First-principles data

Calculations on the reaction [C2H3O2]* + MoOF4 → F* + [C2H3O2]MoOF3* at a full inhibitor layer of acetic acid (bound by AcOH → C2H3O2* + ½ H2; 7.4 per nm²) on bare (110) face of tungsten (A = 1.48 nm² per cell) with rev-vdW-DF2//r²SCAN+rVV10 (remark: not checked against measurements; a higher saddle may lie on the way; from a constrained structure, not a true saddle) yield a transition-state energy (relative to the separated reactants) of 1.29 eV.